Calculated properties

Within r2SCAN meta-GGA, Se incorporated on the Si sublattice (SeSi) in Zn2SiO4-II (sublattice concentration 1/6) is found to have a cell length a of 7.037 angstrom, a c-axis lattice parameter of 6.552 angstrom, a mean dopant-site bond length (CN = 4) of 1.906 angstrom and a volume change per atom of 2.422 %.

Sb incorporated on the Si sublattice (SbSi) in wurtz-stannite Cu2ZnSiS4 (sublattice concentration 1/4) was studied in r2SCAN meta-GGA, where its net spin magnetisation per cell equals 1 μ_B and its largest single-site spin moment (m_max) equals 0.161 μ_B.

Ni2H in P-3m1, no. 164 was studied in r2SCAN meta-GGA, where its V/N equals 7.7 Å³ per atom.

Within r2SCAN+SOC, Al incorporated on the Mg sublattice (AlMg) (11-fold site) in Mg9Si5 in P6_3/m, no. 176 (sublattice concentration 1/18) is found to have an electronic DOS in a window of about ±0.4 eV centered on the Fermi energy of 0.142 states/eV per atom.

Within r2SCAN+SOC, a (0001)-oriented Nb2W5 surface in R-3m, no. 166 (19.3 Å thin film) is found to have an electronic DOS in a window of about ±0.2 eV centered on the Fermi energy of 0.595 states/eV per atom.

Within PBEsol+DMFT, Sb incorporated on the Ni sublattice (SbNi) in NiCl2 in P6_3mc, no. 186 (sublattice concentration 1/18) is found to have a max. long-lived d moment (PM state) of 1.880 μ_B and a maximum instantaneous local moment of a d shell of 1.913 μ_B.

Within TASK, VPt2S3Se3 in Cm is found to have a largest single-site spin moment (m_max) of 1.587 μ_B.

The (11-20) surface of La6RhCo2 in P-31m (10.4 Å film) was studied in HSE06 hybrid DFT, where its work function Φ equals 2.59 eV.

La3Pt4Ge2 in C2/m, no. 12 was studied in BLYP, where its electronic DOS in a window of about ±0.4 eV centered on the Fermi energy equals 0.674 states/eV per atom.

Within PET-OMAD-S (machine-learned potential), Ta2NbWC4 in R3m, no. 160 is found to have a Hill-averaged shear modulus GH of 148.2 GPa, a Young's modulus (Voigt–Reuss–Hill average) of 383.5 GPa, an elastic constant C11 of 496.9 GPa, an elastic constant C12 of 200.2 GPa, an elastic constant C13 of 236.0 GPa and an elastic constant C33 of 455.5 GPa.

Within r2SCAN meta-GGA, HfNbPt14 in Cmmm, no. 65 is found to have a formation energy of -0.50 eV atom⁻¹.

A neutral Ni vacancy in Rh2NiInC in P4/mmm (30-atom cell, from the pure elements) was studied in HSE06 hybrid DFT (remark: doubtful: it includes the strain energy of another functional's geometry), where its E_f equals 0.66 eV.

A neutral Au vacancy (VAu) in LaAuBi in P6_3/mmc, no. 194 (cell size N_atoms = 36) was studied in r2SCAN+rVV10 (remark: doubtful), where its net spin magnetisation per cell equals 0.333 μ_B and its largest single-site spin moment (m_max) equals 0.032 μ_B.

Within r2SCAN meta-GGA, a (111)-cut slab of YbSn3 (~11 Å thick, outermost Sn replaced by Ge) is found to have a work function Φ of 3.62 eV.

Within DFT (PBEsol), a neutral Ni vacancy (VNi) (site 2 of 3) in Y2MnNi4P3 in P-4m2, no. 115 (40 atoms per supercell, pure elements as reference) is found to have an E_f of 1.41 eV.

BaIrRh2In4 in R-3m, no. 166 was studied in TM (remark: doubtful: it includes the strain energy of another functional's geometry), where its formation energy equals -0.35 eV atom⁻¹.